Formula  Space group  Case  Functional  Remark  E_surf [J m-2]
TiNbO4  Cmmm  (100) surface, 6.7 Å film  optB88-vdW  doubtful: it includes the strain energy of another functional's geometry  0.86
V2CO (11-20)  R-3m  4.4 Å film  PET-OMat-S (machine-learned potential)  -  2.08
CoPdNi (100)  I4mm  6.6 Å film  PET-OMat-S (machine-learned potential)  -  2.02
KLaHf2O6 (100)  Imm2  11.7 Å film  DFT (PBE)  -  0.96
WC-type NbN  P-6m2  (11-20) surface, 8.8 Å film  rev-vdW-DF2  doubtful: it includes the strain energy of another functional's geometry  3.33
AuCu3-type YIn3 (111)  -  10.7 Å film  PET-OMAD-S (machine-learned potential)  -  0.77
HfTiSi2C4 (11-20)  P3m1  6.5 Å film  DFT (PBE)  -  1.50
MoGeSi (010)  Fdd2  6.6 Å film  r2SCAN meta-GGA  -  1.62